DFT results

We ran r2SCAN meta-GGA on Ge at the Σ13 (31-40)[0001] STGB in hcp Ru (ground-state solute position, one solute per 0.83 nm² of boundary) and found that its shortest Ge–Ru interatomic distance involving the solute is 2.41 Å, its atoms-in-molecules (AIM) charge of the Ge solute atom is 0.18 e and its Ge solute Voronoi volume is 13.8 Å3.